Compound & Symmetry & Functional & Remark & Result \\
\hline
CaC$_2$-III & - & DFT (r2SCAN) & - & conduction-band effective mass 0.52 m_0 \\
YPtCuAl2 & I4mm & DFT (r2SCAN) & - & orbital-resolved DOS at E$_F$ for Y 4d (eV⁻¹ per Y atom) 0.82; orbital-resolved DOS at E$_F$ for Pt 5d (eV⁻¹ per Pt atom) 0.31; orbital-resolved DOS at E$_F$ for Cu 3d (eV⁻¹ per Cu atom) 0.13; orbital-resolved DOS at E$_F$ for Al 3p (eV⁻¹ per Al atom) 0.49 \\
CaRh$_6$Sb$_3$As & P$\bar{6}$m2 & DFT (r2SCAN) & - & average Bader volume of Ca 13.2 Å^3; average Bader volume of Rh 17.4 Å^3; average Bader volume of Sb 19.9 Å^3; average Bader volume of As 13.7 Å^3 \\
RbNa$_2$PdO$_2$ & Pnnm & DFT (r2SCAN) & - & total magnetic moment per atom 0.0 μ_B/atom \\
Co$_3$Pt & Pmmn & DFT (r2SCAN) & metallic, and in good metals electrons carry most of the heat & ratio of bulk modulus to shear modulus 2.40; v$_l$ 5.29 km/s; shear sound velocity 2.74 km/s; average elastic wave velocity v$_m$ 3.07 km/s; Debye temperature T$_D$ 399 K; minimum lattice thermal conductivity κ$_{min}$ 1.1 W/m-K \\
MnSO$_4$ & F$\bar{4}$3m & r2SCAN+U & - & splitting between the top valence band and the next same-spin band 0.00 eV \\
Na$_3$CuF$_7$ & Cm & DFT (r2SCAN) & - & number of electrons in occupied 3d states per Cu atom 8.7; VBM-referenced center of mass of the occupied Cu 3d partial DOS -3.08 eV; number of electrons in occupied 2p states per F atom 5.6; VBM-referenced center of mass of the occupied F 2p partial DOS -1.84 eV \\
K$_2$SrNpSe$_4$ & P2/m & r2SCAN+rVV10 & - & splitting between the top valence band and the next same-spin band 0.01 eV \\